First-principles data

Crystal & Symmetry & Case & Functional & Remark & Result \\
\hline
Ba$_{2}$N$_{4}$TiZr & P4mm & point defect $\mathrm{C_{N}}$ (next to 1 Zr), 1 of 16 replaced & WC & doubtful & total magnetization of the cell 1 μ_B \\
AgAuCaSr & F$\bar{4}$3m & (1 1 0) face, t$_{film}$ = 5.2 Å & r2SCAN & doubtful & DOS within ~0.2 eV of E$_{F}$ 0.704 states/eV per atom \\
Cu$_{2}$InS$_{2}$Se & Cc & - & PET-OMAD-S (machine-learned potential) & - & B$_{0}$ 74 GPa \\
Cu$_{2}$LaSbSn & P4/nmm & (1 1 0) face, t$_{film}$ = 6.6 Å & r²SCAN+SOC & - & DOS within ~0.2 eV of E$_{F}$ 0.338 states/eV per atom \\
N$_{6}$NbTi$_{3}$Zr$_{2}$ & Pmm2 & - & r2SCAN & - & lattice parameter along the a axis 3.105 angstrom; lattice parameter b 4.397 angstrom; c 9.326 angstrom \\
Ta2Ir2Au & P4/mbm & - & HSE06 & - & ΔE$_{f}$ -0.5 eV/atom \\
Lu$_{2}$NbO$_{8}$Ta & P2 & point defect $\mathrm{Sc_{Lu}}$ (site 2 of 2), 1 of 4 replaced & HISS & - & theoretical width of the largest electronic gap close to E$_{F}$ 6.167 eV; theoretical energy separation between the highest filled and lowest empty states 6.167 eV \\
Sc2Pd3Au4 & C2/m & (001) surface, 8.0 Å film & MGGAC & - & vacuum work function 4.7 eV \\